r2SCAN+rVV10 shifted to the HSE06 gap run on Pb2AgNaBr6 [R3] finished: threshold energy for direct absorption of 1 per micrometer = 3.93 eV, theoretical onset energy in excess of the band gap Eg = 0.16 eV, threshold energy for direct absorption of 10 per micrometer = 4.04 eV, coefficient of direct absorption for 589 nm light = 0.00 per μm, ideal solar cell efficiency η (thickness L = 0.5 μm, direct absorption) = 0.1 %